Simulation summary

InGaZnO4 (amorphous, low density, 5.24 g/cm³), O atom (bonded to 1 In and 2 Ga at 1.87 to 2.20 Å), sample 8, generated by quenching, no defect introduced by r2SCAN (remark: such values missed their lab check; a learned potential made the glass) => ¹⁷O NMR quadrupolar coupling parameter C_Q 6.37 MHz, asymmetry parameter of the nuclear quadrupole interaction 0.33